Task: estimate the PW91 result for the ordered Zr0.5Ti0.5O2 (100) surface in Pmn2_1 (7.8 Å film).
Answer: electron affinity χ 3.5 eV

Task: estimate the vdW-DF-cx result for a sheet of MoSSe in P-3m1 (3 layers) (remark: doubtful).
Answer: electron affinity χ 4.4 eV

Q: What does DFT-PBE give for the (001) surface of rock-salt BaO in Fm-3m (11.2 Å film)?
A: The electron affinity χ is 1.0 eV.
Experimentally, BaO (Fm-3m) has an electron affinity of 1 eV (single crystal, approximate value, optical).

Q: What does DFT (LDA) give for a nanosheet of ordered Sn0.5Ge0.5Se2 in P2/m (1 layer)?
A: The electron affinity χ is 5.7 eV.

Q: What does DFT (r2SCAN) give for the (11-20) surface of wurtzite CdTe in P63mc (11.5 Å film)?
A: The electron affinity χ is 3.7 eV.
When CdTe (cubic, F-43m) is measured, the electron affinity is 4.28 eV.

Q: What does HSE06@PBE give for the (010) surface of CsPbBr3 in Pnma (4.5 Å film)?
A: The electron affinity χ is 2.4 eV.

Task: estimate the PBE0@PBE result for the Bi1 Sb1 (11-20) surface in R3m (6.7 Å film).
Answer: electron affinity χ 3.9 eV

Q: What does DFT-PBEsol give for the (11-20) surface of CaBaS2 in R-3m (4.2 Å film)?
A: The electron affinity χ is 1.7 eV.

Task: estimate the HSE06@PBE result for a nanosheet of Cd1 Pb1 Te2 in R3m (1 layer).
Answer: electron affinity χ 4.3 eV

Task: estimate the PBE+D3(BJ) result for a sheet of MoAsF in R3m (1 layer) (remark: doubtful).
Answer: electron affinity χ 4.6 eV

Task: estimate the RPBE result for the Mg1 S1 (10-10) surface in P6_3mc (6.9 Å film).
Answer: electron affinity χ 2.7 eV

Task: estimate the PBE+D3(BJ) result for the (110) surface of zinc-blende AlAs in F-43m (12.2 Å film).
Answer: electron affinity χ 4.3 eV
In the lab, AlAs (F-43m) shows an electron affinity of 3.5 eV (300 K).

Task: estimate the DFT (LDA) result for a sheet of Ge2BiSb3Te8 in Pm (1 layer) (remark: doubtful).
Answer: electron affinity χ 4.5 eV

Task: estimate the DFT-PBE result for the As1 Ga2 N1 (11-20) surface in R3m (3.6 Å film).
Answer: electron affinity χ 3.5 eV

Task: estimate the DFT (LDA) result for a thin film exposing the (110) face of Mg1 O1 (about 14 Å thick, with Zn for the outermost Mg).
Answer: electron affinity χ 4.3 eV

Task: estimate the PBE+D3(BJ) result for the tetragonal GeO2 (001) surface (7.3 Å film).
Answer: electron affinity χ 6.6 eV